| compound | symmetry | case | functional | remark | result |
|---|---|---|---|---|---|
| Cd2Zn3S2Se3 | R3m | - | BEEF-vdW | - | electron effective mass 0.11 electron masses |
| cubic AlH6NaRb2 | Fm-3m | neutral native H interstitial (H_i), 40-atom supercell, referenced to the pure elements | HSE | doubtful: it includes the strain energy of another functional's geometry | formation energy 2.03 eV |
| TiPdCuIn | F-43m | neutral In-on-Cu antisite, 32-atom cell | r²SCAN | - | density of states within about 0.4 eV of the Fermi level 0.420 states/eV per atom |
| Ba3NiO4 | R-3c | Na substituting for Ba, 1 in 12 | GGA-PBEsol | - | substitution energy 3.00 eV |